formula	space group	system	theory	remark	substitution energy [eV]
monoclinic InCu$_{7}$O$_{4}$ (indium copper oxide)	C2/m	F on the O site (3-fold site), 1 of 8 replaced	revTPSS	doubtful: it includes the strain energy of another functional's geometry	-0.08
tetragonal Ti$_{2}$NbN$_{3}$ (titanium niobium nitride)	I4/mmm	vanadium on the Nb site, 1 of 5 replaced	DFT-r2SCAN	-	-0.15
orthorhombic Cd$_{7}$HgSe$_{6}$Te$_{2}$	Amm2	I on the Se site (site 4 of 4), 1 of 12 replaced	PET-MAD-S 1.6 (machine-learned potential)	-	0.35
MgTiTa2O8	P2	Nb substituting for Ta (6-fold site), 1 in 4	DFT-PBEsol	-	0.67
cubic intermetallic Ta$_{6}$SnPb	Pm-3	Ga on the Pb site, 1 of 4 replaced	DFT-PBEsol	doubtful	-1.27
rhombohedral intermetallic NaLi$_{6}$Sc	R-3m	Ga on the Li site (next to 4 Li, 1 Na and 3 Sc), 1 of 24 replaced	DFT-r2SCAN	doubtful: it includes the strain energy of another functional's geometry	-1.73
rhombohedral Si$_{4}$Ge$_{3}$C	R3m	Ga on the Si site (site 2 of 2), +3% (111) epitaxial strain, dopant fraction 1/16	DFT-PBE	doubtful: it includes the strain energy of another functional's geometry	0.09
PtNi3Al4	C2/m	Zn substituting for Pt, 1 in 4	DFT-PBE	doubtful: it includes the strain energy of another functional's geometry	1.74
Zr2Ta5C7	C2/m	B substituting for C (site 3 of 4), 1 in 21	SevenNet-0 (machine-learned potential)	-	-0.18
monoclinic intermetallic ScNb$_{3}$Re$_{2}$	Cm	Zr on the Sc site, 1 of 6 replaced	DFT-PBE	-	-0.17
rhombohedral Mg$_{2}$PCl	R3m	Te on the Cl site, 1 in every 7, with +1.2% equibiaxial strain parallel to (0001) in the ordered crystal's frame	PET-OMat-S (machine-learned potential)	-	1.45
orthorhombic TiTaSi$_{2}$ (titanium tantalum silicide)	Immm	Hf on the Ti site, 1 of 8 replaced	DFT-PBEsol	-	0.34
trigonal TiSnSe$_{4}$ (titanium tin selenide)	P3m1	Bi on the Ti site, 1 of 4 replaced	DFT (LDA)	doubtful: it includes the strain energy of another functional's geometry	2.83
tetragonal ordered AlAs$_{0.5}$P$_{0.5}$	P-4m2	Se on the P site, 1 of 8 replaced	DFT (LDA)	doubtful: it includes the strain energy of another functional's geometry	0.55
rhombohedral ordered Mg$_{0.5}$Zn$_{0.5}$Se	R3m	Ag on the Zn site, 1 of 7 replaced	DFT-r2SCAN	-	2.30
NaS2	I-42d	As substituting for S (4-fold site), 1 in 16	DFT-PBE	-	1.66
monoclinic ordered Hf$_{0.25}$Ti$_{0.75}$Si$_{2}$	C2	Ga on the Si site (next to 2 Si and 4 Ti), 1 of 24 replaced	MS2	doubtful: it includes the strain energy of another functional's geometry	-0.30
orthorhombic intermetallic Mg$_{2}$Hg	Pnma	Pb on the Hg site, 1 of 8 replaced	DFT-PBEsol	-	0.70
monoclinic SiSe$_{2}$ (silicon(IV) selenide)	C2/c	P on the Se site, 1 of 24 replaced	PET-OMat-S (machine-learned potential)	doubtful: it includes the strain energy of another functional's geometry	1.54
tetragonal Cs$_{2}$PdCl$_{4}$ (caesium tetrachloropalladate(II))	P4/mmm	Ga on the Pd site, 1 of 4 replaced	DFT-PBEsol	-	-0.70
rhombohedral ordered GaP$_{0.5}$As$_{0.5}$	R3m	Sn on the As site (site 2 of 2), 1 of 8 replaced	DFT-PBE	doubtful: it includes the strain energy of another functional's geometry	1.58
rhombohedral BiAlO$_{3}$	R3c	Ge on the Bi site, 1 of 8 replaced	DFT (LDA)	doubtful: it includes the strain energy of another functional's geometry	0.85
HfZrN2	P4/mmm	Se substituting for N (next to 4 Hf and 2 Zr), 1 in 16	SevenNet-l3i5 (machine-learned potential)	-	3.77
GaS	R-3m	As substituting for S, under +2.4% of biaxial strain in the (0001) plane, 1 in 32	PET-OMAD-S+D3(BJ) (machine-learned potential)	-	1.38